DFT results

MACE-MPA-0 (machine-learned potential) predicts that the (001) surface of neptunium monosulfide (#225) (d_slab = 10.8 Å) has a surface energy σ of 0.84 J/m2. r2SCAN predicts that the (110) surface of RuFeIr4 (#47) (d_slab = 8.7 Å) has a total magnetic moment per atom of 0.45 μB/atom. HSE06 gives the (010) surface of Ir2Rh3 (#11) (d_slab = 3.8 Å) a mean density of states in a window of roughly ±0.2 eV centred on EF of 1.112 states/eV per atom. MS-PBEl gives P substituting for Te in La2BiTe (#166) (1 out of 7) (remark: doubtful: it includes the strain energy of another functional's geometry) a substitution energy of 0.11 eV.